r²SCAN+rVV10 predicts that a single Mo adatom on the Al_0.75Zr_0.25 top layer of Al(111) (remark: functionals disagree on its spin; the added element's arrangement is assumed) has a distance to the nearest Al atom (at the easiest hop's saddle) of 2.50 Å, a height above the clean surface's outermost atom (at the easiest hop's saddle) of 1.80 Å, a Bader charge (at the easiest hop's saddle) of -0.64 e and a magnitude of its Hirshfeld spin moment (at the easiest hop's saddle) of 3.65 μB.